{"compound": "amorphous ZrF4", "system": "reaction Zr(NMe2)* + F* + Ga(NMe2)3(g) → Zr(NMe2)2* + GaF(NMe2)2(g) at a top Zr atom (originally bonded to 6 F), 1.39 nm² cell", "method": "rev-vdW-DF2//r²SCAN+rVV10", "remark": "not checked against measurements; a state may be metastable; one site of one small amorphous model", "reaction energy of the ligand's uptake [eV]": 0.45}
{"compound": "HfF4(-111)", "system": "reaction HfH* + F* + SiH4(g) → HfH2* + SiH3F(g) at a top Hf atom (originally bonded to 6 F), 1.78 nm² cell", "method": "RPBE//r²SCAN+rVV10", "remark": "not checked against measurements", "reaction energy of the ligand's uptake [eV]": 1.06}
{"compound": "AlN (0001) slab carrying 0.75 F per top Al", "system": "reaction Al* + F* + HCOOH(g) → Al(HCOO)* + HF(g) at a top Al atom (originally bonded to 3 N and 3 F), periodic surface cell, 1.33 nm² in area", "method": "RPBE//r²SCAN+rVV10", "remark": "not checked against measurements; the polar slab has an unscreened field", "reaction energy of the ligand's uptake [eV]": -0.89}
{"compound": "Cl-terminated m-HfO₂(1̄11) (9.2 Cl nm⁻²)", "system": "reaction Hf* + Cl* + H2O(g) → Hf(OH)* + HCl(g) at a top Hf atom (originally bonded to 4 O and 3 Cl), periodic surface cell, 1.31 nm² in area", "method": "rev-vdW-DF2//r²SCAN+rVV10", "remark": "not checked against measurements; a state may be metastable; includes the strain of a crowded layer; may include a rearrangement of the surface", "reaction energy of the ligand's uptake [eV]": -1.06}